{"compound": "hexagonal WS2 (2H, P63/mmc) with 6.25% As occupancy of the S site (2.3×10²¹ As atoms/cm³)", "system": "layered bulk, periodic dopants (q = 0), undoped r2SCAN+rVV10 cell, w/o SOC", "method": "LAK on r2SCAN+rVV10 geometries", "remark": "not checked against measurements", "free-hole density normalized to the dopant density (p/N_dop)": 1}
{"compound": "single Si vacancy in the near-interface region of SiO2 on (110)-oriented Si", "system": "Si side of interface 1, 4.7 Å in, site bound to 4 Si", "method": "TASK", "remark": "one site in one model; the same calculation in HSE06 missed its lab check", "defect level (0/-1) above EV of silicon [eV]": 0.55, "defect level (-1/-2) above EV of silicon [eV]": 0.77}
{"compound": "TaCp adsorbed on N-terminated ε-TaN(10-11)", "method": "RPBE//rev-vdW-DF2", "remark": "the same calculation in rev-vdW-DF2 missed its lab check", "formation energy (reference species: Ta(s), CH4(g), H2(g)) [eV]": 5.40}
{"compound": "N(CH3)2 detachment on Al/Co-terminated CoAl(110) (Al(N(CH3)2)(acac) → Al(acac) + N(CH3)2, all species adsorbed)", "system": "acac: acetylacetonate", "method": "optB88-vdW//rev-vdW-DF2", "remark": "this method puts whole depositions too far uphill", "reaction energy with each species adsorbed separately [eV]": 0.54}
{"compound": "methyl-functionalized amorphous SiO2 (model of SiOCH) with 2.8 Si-CH3/nm² and 1.4 OH/nm²", "system": "AlCl3 adsorbed, at a gas pressure of 10 Pa, in a 1.45 nm² simulation cell", "method": "transition-state theory on HSE06-D3(BJ)//r2SCAN+rVV10", "remark": "not checked against measurements; one patch of a glass that a learned potential made; the slab may have a lower form", "log10 θeq of the intact molecule at 250 °C, neglecting reactions": -0.1}
{"compound": "gas-phase dissociative electron attachment e⁻ + SiH3(NsBu2) → SiH2(NsBu2) + H⁻", "method": "r2SCAN-D4//ωB97X-D3(BJ)", "remark": "not checked against measurements", "minimum energy thermochemically required for the reaction at 0 K [eV]": 2.88}
{"compound": "GeSi3", "space_group": "P-4m2", "system": "Mg_i, atomically ordered alloy", "method": "DD-RSH-CAM", "nearest-neighbor Mg-Si distance (charge state +1) [angstrom]": 2.53}
{"compound": "the reaction C2H4* → 2 CH2* on Ru(0001)", "method": "optB88-vdW//rev-vdW-DF2", "remark": "the same calculation in rev-vdW-DF2 missed its lab check", "intrinsic activation energy of the surface step, from the adsorbed reactant [eV]": 1.02, "apparent activation energy relative to the gas-phase reactant [eV]": -0.26}
{"compound": "ZrO2, tetragonal, S.G. P42/nmc, cation sites 12.5% Gd and 12.5% Ta", "system": "zero stress, one Zr24Gd4Ta4O64 special quasirandom structure (SQS)", "method": "LDA", "remark": "not checked against measurements", "shortest pseudocubic lattice parameter [angstrom]": 5.069, "intermediate pseudocubic lattice parameter [angstrom]": 5.084, "largest pseudocubic lattice parameter [angstrom]": 5.125}
{"compound": "V_O in a-Ga2O3", "system": "electron chemical potential at the CBM, ½O2 as the reservoir", "method": "DD-PBE0", "remark": "a learned potential made the glass; not checked against measurements", "SD of E_form over sites (charge state +2) [eV]": 0.74, "SD of E_form over sites (charge state 0) [eV]": 0.37}
{"compound": "InGaZnO4", "space_group": "P2/m", "system": "Cr_Ga, Ga and Zn ordered in rows, charge +2, spin 1/2, about Cs symmetry, nucleus: O with 1 Cr at 1.63 Å and 2 Zn at 2.16 Å, 1.63 Å from the atom with the most spin", "method": "r2SCAN on HSE06 geometries", "¹⁷O nuclear quadrupole coupling e²Qq/h [MHz]": -1.69, "Voronoi spin population of the atom [electrons]": -0.086}
{"compound": "initially unpassivated RuAl(110) with fluorine adsorbed to an areal density of 8.0 atoms/nm²", "system": "1.00 nm^2 surface supercell", "method": "r2SCAN+rVV10", "remark": "a rebuilt layer, which a real surface needn't reach; from a provisional projection; r2SCAN+rVV10's magnetism here may be an artefact", "mean ICOHP in the starting surface of the aluminum–ruthenium back bonds that remain intact, surface Al subsequently bonded to 1 added F [eV]": -1.80, "ICOHP_avg,after of retained Al–Ru back bonds for surface Al coordinated by 1 added F [eV]": -1.96}
{"compound": "fluorinated α-Al2O3(0001), with 15.3 bridging F per nm², after replacing 4.4 O per nm² by 2 F each", "system": "removal of one surface atom as AlF3(g), 1.37 nm^2 surface supercell", "method": "r2SCAN+rVV10", "remark": "not checked against measurements; a rebuilt layer, which a real surface needn't reach; an upper bound", "E_rem, lowest value among the sites found, any ligands sourced from the surface [eV]": 3.05}
{"compound": "gas-phase reaction GeH3Me → GeH2 + CH4", "method": "PBE0-D3(BJ)", "remark": "the same calculation in ωB97M-V missed its lab check", "ΔH‡_298K for a single step [kJ/mol]": 243.6, "single-step entropy of activation, ΔS‡, at 298 K and 1 bar [J/(mol K)]": 15}
{"compound": "freestanding HfO2 membrane with (110) faces and 8 cation layers, derived from the monoclinic P21/c polymorph", "system": "38 Å² surface cell, 1 × (one O swapped for 2 Cl) on each of the top and bottom faces", "method": "r2SCAN+rVV10", "remark": "not checked against measurements", "longitudinal surface stress along the 5.25 Å edge of the surface cell (negative if compressive) [N/m]": -1.14, "surface stress perpendicular to the 5.25 Å cell edge (tensile positive) [N/m]": 0.28, "shear surface stress abs(f12) (axis 1 along the 5.25 Å lattice vector) [N/m]": 0.13}
{"compound": "NiAl", "space_group": "Pm-3m", "system": "Mg solute, rich conditions defined by equilibrium with the elemental solids or by vacancy formation energies falling to zero, other intermetallic or compound phases disregarded", "method": "optB86b-vdW on r2SCAN geometries", "remark": "the same calculation in r2SCAN missed its lab check; this route is in doubt", "equilibrium activation energy Q for diffusion via Ni vacancies in the Ni-rich limit, measured from its lowest-energy site [eV]": 6.00, "equilibrium Ea for Al-vacancy-assisted diffusion from the ground-state site, Ni-rich [eV]": 2.59, "equilibrium Ea for Ni-vacancy-assisted diffusion from the ground-state site, Al-rich [eV]": 2.81, "equilibrium activation energy Q for diffusion via Al vacancies in the Al-rich limit, measured from its lowest-energy site [eV]": 3.65}
{"compound": "breaking of the In-O bond in a cluster model of In2O3, InF2(H2O)-OIn(OH)2(H2O), on reaction with HCl in the aqueous phase", "system": "1 M pre-complexed etchant, +3 explicit H2O, new metal-ligand bond forms first", "method": "PBE0-D3(BJ)/SMD//B3LYP-D4", "remark": "this method missed its lab check; the change with temperature is unreliable; the metal has fewer neighbors than in many solids, so may react far more easily than its film; the metal may hold too few waters; ωB97M-V's barriers on metals are below measured ones; forms with a further bridge, which can be much lower, were left out", "log10 of the per-bond transition state theory rate in s⁻¹ at 80 °C with 1 M preformed etchant complex": 6.3}
{"compound": "the reaction Al(N(CH3)2)2Br* → Al(N(CH3)2)2* + Br* on Al-terminated Al3Ta(110)", "method": "r2SCAN+rVV10//rev-vdW-DF2", "remark": "the same calculation in rev-vdW-DF2 missed its lab check; the top lies below the separated reactants or products", "intrinsic activation energy of the surface step, from the adsorbed reactant [eV]": 0.62, "apparent activation energy relative to the gas-phase reactant [eV]": -2.74}
{"compound": "monoclinic (P21/c) HfO2 with Ce on 6.25% of the cation sites", "system": "clamped to the polar phase's (001) plane at -2% biaxial strain, in its own lowest orientation, one quasi-random Hf30Ce2O64 cell", "method": "PBEsol", "remark": "not checked against measurements", "average clamped static dielectric constant": 18.3, "static permittivity normal to the film at fixed strain, with its long axis along the film's normal and its twofold axis in the film's plane": 15.9, "mean high-frequency relative permittivity": 5.14, "smallest principal value of εr^S (static)": 15.5, "intermediate principal static κ at fixed strain": 19.1, "largest principal static dielectric constant at fixed strain": 20.4}
{"compound": "PtAl", "space_group": "P2_13", "system": "free-standing (100) nanofilm (thickness 0.73 nm), at 300 K, transport along the less conducting in-plane <100> axis, 6 atomic layers thick, two Al/Pt surfaces each cut 0.92 Å above the adjacent Al/Pt layer", "method": "r²SCAN", "remark": "not checked against measurements", "width-normalised ballistic conductance for a chemical potential shift of -0.2 eV [G₀/nm]": 4.14, "width-normalised ballistic conductance for a chemical potential shift of -0.1 eV [G₀/nm]": 4.21, "width-normalised ballistic conductance for a chemical potential shift of +0.1 eV [G₀/nm]": 4.57, "width-normalised ballistic conductance for a chemical potential shift of +0.2 eV [G₀/nm]": 4.95}
{"compound": "HfZrO4", "space_group": "P-1", "system": "Au_Hf, atomically ordered alloy", "method": "G₀W₀@r2SCAN + r2SCAN relaxation energies", "remark": "spin-orbit coupling matters here, and is left out; less sure for a partly filled d or f shell; a charge may not be stable; the host's gap may be too narrow; not converged with the cell's size; not checked against measurements", "trap level Et − Ev (2-/-) [eV]": 3.26, "trap level Et − Ev (3-/2-) [eV]": 3.30}
{"compound": "NH2/NH-terminated β-Si3N4(0001) (6.0 NH2/nm², 6.0 NH/nm²)", "system": "etch step (*N)2(*NH)SiBr + H2O(g) → (*N)2SiBr(OH)···*NH2 (H2O adding across the Si-N back bond (to *NH)), supercell cross-section 1.50 nm²", "method": "HSE06-D3(BJ)//r2SCAN+rVV10", "remark": "not checked against measurements; other bonds change too; the product isn't quite the equation's", "ΔE_rxn from isolated reactants to product [eV]": -1.09}
{"compound": "(100)-oriented anatase TiO2/GeO2 superlattice", "system": "1 and 1 cation planes in turn, stress-free, space group P21/m, the ideal anatase cell's axes", "method": "LDA", "remark": "not checked against measurements", "a-axis length [angstrom]": 3.661, "b-axis length [angstrom]": 3.696, "unit-cell edge length c [angstrom]": 9.483, "volume per formula unit [Å3]": 32.07, "greatest deviation of any interaxial angle from 90° [deg]": 1.6}
{"compound": "PtSi growth on Si-terminated PtSi(011) (unit cell with b < a < c) by thermal ALD with Pt(PF3)4 dosed first and SiH3CH3 second", "system": "doses: 10 Pa for 2 s then 100 Pa for 10 s, with 5 s purges", "method": "a mean-field microkinetic model on r2SCAN+rVV10//rev-vdW-DF2 (worse than guessing on published processes)", "remark": "this model missed its lab check; growth from the precursor alone may be false; saturation is unsure, as dense layers rebuild the surface; no growth of PtSi, with solid SiC favoured; that may be false, as this functional puts deposition too far uphill", "net Pt GPC at 200 °C [atoms/nm²]": 0.00, "net Si GPC at 200 °C [atoms/nm²]": 0.00}
{"compound": "CH3OH* → CH3O* + H* on Mo(110) precovered with 10.7 F/nm²", "system": "cell cross-section 1.12 nm^2", "method": "harmonic transition-state theory on r2SCAN+rVV10//rev-vdW-DF2", "remark": "the same calculation in rev-vdW-DF2 missed its lab check on clean surfaces' barriers; the layer rearranges into a lower form than its reference; the layer has a lower arrangement that the search missed; the barrier may be too high, as the path starts above the reactants' lowest state; counts from the reactant's rearranged layer; the top may be too high, as its layer is in a higher form than the reactant's", "log10 of the forward rate constant in s⁻¹ at 200 °C": 7.9, "log10 of the forward rate constant in s⁻¹ at 300 °C": 8.8, "log10 of the forward rate constant in s⁻¹ at 400 °C": 9.5}
{"compound": "ABC-type thermal ALD of Rh on Rh(111) with Rh(EtCp)(chd) (A), O2 (B) and CH3OH (C)", "system": "doses: 10 Pa for 2 s then 100 Pa for 10 s then 100 Pa for 10 s, with 5 s purges, chd: 1,3-cyclohexadiene", "method": "a mean-field microkinetic model on RPBE//rev-vdW-DF2 (worse than guessing on published processes)", "remark": "this model missed its lab check; the model has no sink for the precursor's carbon, so any that stays limits growth; no growth of Rh, with solid RhO2 favoured; that may be false, as this functional puts deposition too far uphill", "net Rh GPC at 100 °C [atoms/nm²]": 0.00, "net Rh GPC at 200 °C [atoms/nm²]": 0.00, "net Rh GPC at 300 °C [atoms/nm²]": 0.00}
{"compound": "vapor-phase oxidative addition (OA) step Pt(CH3)2(CO) + HCl → PtH(CH3)2Cl(CO)", "method": "CCSD(T)//ωB97X-D3(BJ)", "remark": "the same calculation in ωB97M-V missed its lab check on transition metals' reaction enthalpies; a species has a lower, rearranged form", "enthalpy of reaction at 298 K [kJ/mol]": -49.2}
{"compound": "GaCl + Cl⁺ + 2e⁻ channel in the electron ionization of gas-phase GaCl2", "method": "r2SCAN-D4//ωB97X-D3(BJ)", "remark": "not checked against measurements", "minimum energy thermochemically required for the reaction at 0 K [eV]": 15.27}
{"compound": "bare WC(0001), ending in W", "system": "reaction MoCl5 → MoCl4* + Cl*, simulation cell cross-section 0.88 nm²", "method": "optB88-vdW//r2SCAN+rVV10", "remark": "not checked against measurements", "energy of the adsorbed products relative to the separated reactants, with surface annealing [eV]": -6.32}
{"compound": "t-phase Hf0.5Zr0.5O2 (space group P42/nmc)", "system": "polar-phase (001) in-plane lattice, ε∥ = -2%, this phase in its lowest-energy epitaxial orientation, single quasirandom Hf16Zr16O64 supercell", "method": "r2SCAN+rVV10", "volume per cation [Å3]": 33.09, "average in-plane normal stress, (σ1 + σ2)/2, tension positive [GPa]": -2.7}
{"compound": "transition state for gas-phase oxidative addition of H2 to Fe(CO)4 to give FeH2(CO)4", "system": "singlet channel, step 2 out of 2", "method": "ωB97X-D3(BJ)", "imaginary frequency ν‡ (absolute value) [cm-1]": 439, "Hirshfeld fragment charge (first reactant) [e]": 0.00}
{"compound": "α-In2Se3-type monolayer of In2Se3 in its polar form", "system": "the polar form is taken with its fourfold metal below and sixfold above, doped by two symmetric gates, carriers at 300 K, atoms held fixed", "method": "r2SCAN+rVV10", "remark": "not checked against measurements; rough if the carriers fill a light pocket", "Fermi-level offset EF − Ev at a p-type sheet carrier concentration of 10×10¹³ cm⁻² [meV]": -38, "Fermi-level offset EF − Ev at a p-type sheet carrier concentration of 3×10¹³ cm⁻² [meV]": 11, "Fermi-level offset EF − Ev at a p-type sheet carrier concentration of 1×10¹³ cm⁻² [meV]": 44, "μ − E_CBM at an areal electron density of 1×10¹³ cm⁻² [meV]": 102, "μ − E_CBM at an areal electron density of 3×10¹³ cm⁻² [meV]": 300}